Simulation summary

According to r²SCAN, a Ga atom (bonded to 4 O; to 5 O without the defect; 3.66 Å from the defect) at an O vacancy holding one H (charge +1; as H on metal; the missing O was bonded to 2 Ga and 1 Zn; nearest metals Ga at 1.8 Å, Zn at 2.0 Å, Ga at 2.8 Å, Zn at 3.2 Å and In at 3.3 Å) in a-InGaZnO4 (remark: not checked against measurements; a learned potential made the glass; without the cell's charged background, about 0.2 eV higher per unit of positive charge; with the core hole its sign may differ) has a Ga 1s XPS binding energy shift (initial-state approximation) referenced to the mean of all Ga sites in the defect-free film of 0.22 eV and a ΔE_B(Ga 1s, initial state) with respect to the same site in the defect-free cell of -0.18 eV.